Calculated properties

1. CaPb₂SnTe₂S₂ [P2/m, no. 10]: mBEEF (remark: doubtful: the gap is so narrow that the bands may be inverted) hole effective mass (harmonic mean over directions) 0.051 m0
2. RbLiPbCl₆ [P312, no. 149]: DFT-LDA (remark: doubtful) hole effective mass (harmonic mean over directions) 7.583 m0
3. Ga₄Si₂SeS [I-4, no. 82]: GGA-PBEsol (remark: doubtful) hole effective mass (harmonic mean over directions) 0.191 m0
4. AuCuSeS₃ [P2₁/m, no. 11]: GGA-PBEsol hole effective mass (harmonic mean over directions) 0.931 m0, modulus of rigidity (Hill average) 27.37 GPa, E_VRH 68.33 GPa, ν_VRH 0.248, longitudinal wave speed cL in a polycrystal 3.631 km s⁻¹
5. Lu₂NbVO₈ [C2, no. 5]: r²SCAN (remark: doubtful) hole effective mass (harmonic mean over directions) 2.142 m0
6. BaSn₂Te₃ [P-1, no. 2]: GGA-PBEsol hole effective mass (harmonic mean over directions) 0.161 m0
7. RhSeI [P21/m]: DFT-LDA (remark: doubtful: it relaxed to a cell whose proportions differ from the given one's by over 8%) hole effective mass (harmonic mean over directions) 0.837 m0
8. HfZrPt2GaBi [I-4]: r²SCAN hole effective mass (harmonic mean over directions) 0.391 m0, enthalpy of mixing ΔH_mix from the I-42d end members Zr₂Pt₂GaBi and Hf₂Pt₂GaBi -0.281 meV/atom
9. Ga2Al2BP5 [Cm]: GGA-PBEsol hole effective mass (harmonic mean over directions) 0.277 m0, median optical transition energy E_med 4.572 eV, enthalpy of mixing ΔH_mix from the Cm end members Ga₂Al₃P₅ and Ga₂B₃P₅ 55.91 meV/atom
10. InSb₃S₆ [Cmc2₁, no. 36], nanosheet, 2-layer slab: r²SCAN hole effective mass (harmonic mean over directions) 1.053 m0
11. Mg₅BeS₃Te₃ [Cm, no. 8]: r²SCAN hole effective mass (harmonic mean over directions) 0.646 m0, median optical transition energy E_med 6.207 eV
12. PbCdBr₂I₂ [C2/m, no. 12], nanosheet, thickness 1 layer: rVV10 (remark: doubtful) hole effective mass (harmonic mean over directions) 0.937 m0
13. CdGaAsS [R3m, no. 160]: PBEsol+D3(BJ) hole effective mass (harmonic mean over directions) 0.081 m0
14. Ba₆TiO₈ [Fm-3m, no. 225]: HSE (remark: doubtful: two programs disagree under PBEsol) hole effective mass (harmonic mean over directions) 1.044 m0
15. CsNaPo [P4/nmm]: GGA-PBEsol hole effective mass (harmonic mean over directions) 0.723 m0, modulus of rigidity (Hill average) 7.04 GPa, E_VRH 18.23 GPa, elastic stiffness coefficient c11 26.42 GPa, elastic stiffness coefficient c12 6.22 GPa
16. Mg2Ga2AlVS6Se2 [Cm]: GGA-PBEsol (remark: doubtful: the gap is so narrow that the bands may be inverted) hole effective mass (harmonic mean over directions) 1.714 m0
17. HfNAt [Pmmn, no. 59], nanosheet, 2-layer slab: rVV10 hole effective mass (harmonic mean over directions) 0.209 m0
18. CsRbMgI₄ [I4mm, no. 107]: r²SCAN (remark: doubtful: two programs disagree under PBEsol) hole effective mass (harmonic mean over directions) 1.174 m0, ν_VRH 0.320, isotropic aggregate VS 1.176 km s⁻¹, Debye temperature from elastic wave velocities 109.9 K
19. Sr₄SbBr₅ [C2/m, no. 12]: GGA-PBEsol hole effective mass (harmonic mean over directions) 0.523 m0, modulus of rigidity (Hill average) 8.67 GPa, E_VRH 21.60 GPa, ν_VRH 0.246, longitudinal wave speed cL in a polycrystal 2.569 km s⁻¹
20. ZrSn₃S₇Se [Pm, no. 6]: HISS (remark: doubtful) hole effective mass (harmonic mean over directions) 0.514 m0
21. HgHI [P1, no. 1]: rev-vdW-DF2 (remark: doubtful) hole effective mass (harmonic mean over directions) 3.228 m0
22. Li2MgZnN2 [R3m]: DFT-LDA hole effective mass (harmonic mean over directions) 0.483 m0
23. Sn3S2Se4, sheet: r2SCAN+D3(BJ) hole effective mass (harmonic mean over directions) 0.413 m0
24. CsRbBr2F2 [I4mm]: HSE (remark: doubtful) hole effective mass (harmonic mean over directions) 2.606 m0